compound	symmetry	case	functional	result
LiCaBiF6	P-31c	-	r2SCAN	main component V_zz of the EFG tensor at Li -0.043 ×10²¹ V/m²; EFG asymmetry parameter η at the Li site 0.00; magnitude of C_Q(Li) 0.041 MHz; frequency of the uppermost Li NQR line 0.021 MHz; main component V_zz of the EFG tensor at Ca 1.92 ×10²¹ V/m²; EFG asymmetry parameter η at the Ca site 0.00
CaPd2Al10	Cmcm	-	r2SCAN	theoretical electronic band gap 0.00 eV
HfTiS6	Pm	-	r2SCAN with spin–orbit coupling	r²SCAN bandgap including SOC 0.85 eV
LaAgZn3	Cmcm	-	r2SCAN	real part of the relative permittivity at 633 nm -6.2; ε_2 at 633 nm 14
TaFe4Rh	F-43m	-	r2SCAN	Ta local moment -0.60 μ_B; Fe local moment 2.58 μ_B; Rh local moment 0.74 μ_B
CaY2Ir9	R-3m	Ir-193 Mossbauer data	r2SCAN	average isomer shift relative to Ir metal 0.92 mm/s
AgHg2AlSe4	I-42m	-	r2SCAN+rVV10 shifted to the HSE06 gap	theoretical energy difference ΔE (absorption onset minus band gap) 0.07 eV; E_onset (direct absorption, α = 10/μm) 2.37 eV; α_direct at λ = 589 nm 7.7 per μm; photovoltaic efficiency limit of a 0.5 μm film from direct optical transitions 29.4 %
Sr2CoB10	Pbam	-	r2SCAN	elastic tensor component C44 122 GPa; elastic tensor component C55 124 GPa; elastic tensor component C66 186 GPa